According to r²SCAN, RbGeBrF3 (P1) has an energy relative to the most stable decomposition products of 39 meV per atom. According to r²SCAN, tetragonal SrMgBi2 (P4/nmm) has an energy relative to the most stable decomposition products of 17 meV per atom and a DOS(E_F) of 0.24 per eV per atom. At the r2SCAN+rVV10 level, Na2SnGeBr6 (R3) shows a calculated bandgap of 2.69 eV. At the r2SCAN+D4 level, monoclinic NbSe2Br2 (C2/m) shows a net magnetic moment μ of 0.00 μ_B/atom. According to r2SCAN+D4 with independent particles and HSE06's gap, orthorhombic LuTeCl (Pmmn) has a spread in the absorption edge across light polarizations of 0.52 eV. According to optB86b-vdW, triclinic ZnC2N3 (P-1) has a formation energy of 0.27 eV per atom. At the HSE level, trigonal Cs2CeBr6 (P-3m1) shows a calculated bandgap of 2.51 eV. According to r²SCAN, rhombohedral TlSnTeCl (R3m) has a density of 5.97 g/cc, an energy relative to the most stable decomposition products of 53 meV per atom and a cohesive energy of the solid of 2.88 eV per atom. At the r2SCAN+rVV10 level, alpha-PtO2 (P-3m1) shows a calculated minimum vertical gap between the valence and conduction bands of 2.32 eV. According to Boltzmann equation in r2SCAN, orthorhombic LaLuO3 (temperature: 300) has an average κ_L (r2SCAN, 300 K) of 2.83 W/mK, a lattice contribution to the thermal conductivity along the least conducting axis at 300 K, calculated by solving the BTE with the r²SCAN functional of 2.78 W/mK, a ratio of largest to smallest principal lattice thermal conductivity at 300 K from the phonon Boltzmann equation at the r²SCAN level of 1.04, a mean relative phonon linewidth at 300 K (r2SCAN) of 4.1 % and a r2SCAN BTE coherent share of κ_lat at 300 K of 16 %. According to r²SCAN, rhombohedral SrSn(CO3)2 (R3m) has a formation energy of -1.87 eV per atom. At the r2SCAN, from the optical spectrum level, tetragonal ScNi2Si2 (I4/mmm) shows a free-carrier plasma frequency ω_p of 5.09 eV.